r2SCAN run on platinum at the coincidence-lattice interface of copper (111) with the titanium-terminated (111) face of TiN, Cu replaced by a solute atom 1.1 Å from the interface, coverage one solute per 0.66 nm², 4 and 3 surface cells matched, relative rotation 30°, TiN strained -2.4% and -2.4% (remark: not checked against measurements; an idealized interface, with no sites tried inside the TiN) finished: ΔE_seg (bulk Cu substitutional reference, negative = exothermic segregation) = -0.40 eV
HSE06 + one-dimensional multiphonon theory run on zinc-blende Si0.5Ge0.5, complex formed by a P atom occupying a Si lattice site and a Si vacancy defect (P_Si–Vac_Si), ordered compound, not a random alloy, M_tot(q = 0) = 1 μB, M_tot(q = -1) = 2 μB (remark: the spin is unsure; the same atoms are lower as another defect; from an extrapolated curve; other routes probably dominate; such values missed their lab check badly, and real capture can be far faster) finished: direct MPE electron capture cross section at 300 K (initial charge 0) = 9.4e-22 cm², direct MPE electron capture cross section at 450 K (initial charge 0) = 5.4e-20 cm², direct multiphonon rate coefficient for electron capture at T = 300 K into the defect with initial charge q = 0 = 1.9e-14 cm³/s, apparent activation energy for thermally activated electron capture, from σ_n(T) near 300 K, capture at charge 0 = 0.29 eV
HSE06 run on HfZrO4 (Pc), F on O's site next to Y on Hf's site, polar orthorhombic phase, Hf and Zr in alternate (001) planes, charge +1, spin 1/2, on the O site with 2 Hf and 1 Zr at a mean 2.11 Å, about C1 symmetry, nucleus: O with 2 Zr at 2.05 to 2.35 Å, 1 Hf at 2.14 Å and 1 O at 2.35 Å, 2.35 Å from the atom with the most spin (remark: a lower, rearranged state exists) finished: Fermi contact hyperfine coupling a_iso of ¹⁷O = -39.9 MHz, anisotropic ¹⁷O hyperfine coupling constant b (A∥ = a + 2b) = -51.0 MHz, C_Q(¹⁷O) = -5.14 MHz, EFG asymmetry (V_xx − V_yy)/V_zz = 0.40, Voronoi spin population of the atom = 0.312 electrons, net s-electron spin within the atom's projector augmented-wave sphere = 0.007 electrons
rev-vdW-DF2 on r2SCAN+rVV10 geometries run on glassy ZrSiO4, reaction Zr-O + NH3 → Zr-NH2 + H-O of one molecule with one Zr-O bond, single reaction site picked for a low TS: breaking bond 1.98 Å, first shell of attacked Zr 6 O, first shell of leaving O 2 Zr, angle at leaving atom 103° (remark: not checked against measurements; a learned potential made the glass; other bonds change too; the search is unsure in glasses with a metal) finished: energy of the molecular precursor state relative to the gas-phase molecule plus the empty glass = -1.05 eV
LAK on r2SCAN geometries run on amorphous indium-gallium oxide (2:1 In:Ga), O atom (bonded to 3 In; 2.36 Å from the defect) at interstitial H (charge -1; as H on metal; nearest metals In at 1.9 Å, In at 2.0 Å, In at 2.3 Å, Ga at 3.2 Å and In at 3.3 Å) (remark: such values missed their lab check; a learned potential made the glass; usually not the lowest form at this charge; the sign means little, as η is near 1) finished: ¹⁷O QCC (C_Q) = -3.45 MHz
RPBE//rev-vdW-DF2 run on reaction Ti(C6H6)2(g) + 6 Al(CH3)2Cl(g) + 9/2 H2(g) → Al3Ti(s) + 3 Al(CH3)Cl2(g) + 2 C6H6(g) + 9 CH4(g) (remark: this method missed its lab check, putting depositions too far uphill) finished: reaction energy (electronic) = -7.78 eV, reaction free energy ΔG(T = 200 °C, p_i = 1 bar for each gas) = -7.50 eV, reaction free energy ΔG(T = 300 °C, p_i = 1 bar for each gas) = -7.59 eV, reaction free energy ΔG(T = 400 °C, p_i = 1 bar for each gas) = -7.66 eV
r2SCAN+rVV10 run on a-InGaZnO4 (6.9 OH/nm²), band of the Ga-O stretch of OH bonded to Ga (mixed with the bend of OH bonded to two Zn; the lower in wavenumber of 2 such; 2 modes per cell) at the reacting site before the step O-H* + MoO2Cl2 → O-MoO2Cl* + HCl, in-plane cell area of 1.2 nm² (remark: not checked against measurements; one small patch, and a learned potential made the glass) finished: infrared intensity per cell for polarization perpendicular to the surface = 25 km/mol
PBEsol ΔSCF on HSE06 geometries run on SiO2/Si(001) stack, Si atom (bonded to 3 Si at 2.34 to 2.39 Å and 1 P at 2.35 Å; bonded to the added P; 2.4 Å into the Si from the interface) at P on Si's site with added H (charge +2; 2.7 Å into the Si from the interface) in a stack (remark: atoms' shifts narrowly missed their lab check; one small model of the interface; the frozen core made Si's shifts 12% too large in test molecules) finished: defect-induced shift in the Si 2p binding energy of the same atom = 0.98 eV, Si 2p chemical shift due to initial-state effects, relative to the same atom in the defect-free system = 1.13 eV, Si 2p ΔBE, final-state part (with defect minus without, same atom) = -0.15 eV
DD-PBE0 on HSE06 geometries run on baddeleyite (ZrO2), complex formed by a Ga atom occupying a Zr lattice site and a N atom occupying an O lattice site (Ga_Zr–N_O), charge +1, spin 1/2, on the O site with 3 Zr at a mean 2.09 Å, about C1 symmetry, nucleus: O with 1 N at 1.38 Å and 3 Zr at 2.18 to 2.38 Å, 1.38 Å from the atom with the most spin (remark: this charge is never the stable one) finished: Fermi contact hyperfine coupling a_iso of ¹⁷O = -13.2 MHz, anisotropic ¹⁷O hyperfine coupling constant b (A∥ = a + 2b) = -27.4 MHz, C_Q(¹⁷O) = -10.8 MHz, Voronoi spin population of the atom = 0.148 electrons
RPBE run on Al transport along the Σ11 (332)/[1-10] symmetric tilt grain boundary in face-centred cubic Cu (remark: the same calculation in r2SCAN missed its lab check; may depend on the cell's width) finished: E_m(Al_i) along [11-3], interstitial or interstitialcy = 1.06 eV
PBEsol ΔSCF on r2SCAN+rVV10 geometries run on OH-terminated amorphous SiO2 (4.1 OH nm⁻²), C atom (in a molecule with no bond to the surface; bonded to H, 2 C and Ru; one of 4 alike) of intact adsorbed tricarbonyl(1,3-cyclohexadiene)ruthenium, adsorption density 0.69 nm⁻² (remark: not checked against measurements; one small patch, and a learned potential made the glass; the surface is metastable, as it has a lower form) finished: core-level C 1s binding-energy shift (relative to C bonded to H, 2 C and Ru in gaseous Ru(chd)(CO)3, a mean over 4 such atoms) = -0.74 eV
harmonic transition-state theory on r2SCAN+rVV10//rev-vdW-DF2 run on the reaction H2O2* → OOH* + H* on Rh(111) precovered with 1.9 (EtCp) per nm², 1.57 nm² cell (remark: the same calculation in rev-vdW-DF2 missed its lab check on clean surfaces' barriers; the slab's lower magnetic state isn't used; may be too fast, as any rise to the separated fragments isn't counted; a reactant or product has no intact minimum) finished: log10 k_f(200 °C) in s⁻¹ = 8.7, log10 k_f(300 °C) in s⁻¹ = 9.4, log10 k_f(400 °C) in s⁻¹ = 9.9
HSE06 run on beta-Ga2O3 (C2/m), C on O's site next to Zn on Ga's site, charge 0, spin 1/2, on the Ga site with 4 O at a mean 1.84 Å and the O site with 3 Ga at a mean 1.87 Å, about C1 symmetry, nucleus: C with 1 O at 1.46 Å, 2 Ga at 1.99 to 2.00 Å and 1 Zn at 2.15 Å, part of the defect and with the most spin finished: isotropic HFCC for ¹³C = 79.2 MHz, dipolar ¹³C hyperfine coupling constant T (A∥ = a_iso + 2T) = 65.6 MHz, Voronoi spin population of the atom = 0.651 electrons, net s-electron spin within the atom's projector augmented-wave sphere = 0.023 electrons, l = 1 component of the spin population in the atom's PAW sphere = 0.354 electrons
harmonic transition-state theory on r2SCAN+rVV10//rev-vdW-DF2 run on reaction dmbd* → CH3C(CH)C(CH2)CH3* + H* on Al/Ru-terminated RuAl(110), dmbd: 2,3-dimethylbutadiene (remark: the same calculation in rev-vdW-DF2 missed its lab check on barriers; the slab's lower magnetic state isn't used) finished: log10 k_f(200 °C) in s⁻¹ = 11.8, log10 k_f(300 °C) in s⁻¹ = 12.0, log10 k_f(400 °C) in s⁻¹ = 12.2, log10 of the site-normalized backward rate constant in s⁻¹ at unit coverages, 300 °C = 7.7, log10 of the reactive uptake coefficient per gas-surface collision at T = 300 °C = 0.0
r2SCAN run on vacant O site near the interface of orthorhombic-phase HfO2(100) on amorphous SiO2, 0.6 Å deep in the a-SiO2 layer measured from interface 1, bonded to 1 Hf and 1 Si (remark: one site in one model; the same calculation in HSE06 missed its lab check) finished: CTL (+2/0) relative to the o-HfO2 VBM = 2.66 eV
ωB97M-V//ωB97X-D3(BJ) run on gas-phase dissociation MgCp(tBu)⁻ → MgCp + tBu⁻ (remark: not checked against measurements; the ion is at best metastable) finished: ΔE_diss(0 K) = 2.27 eV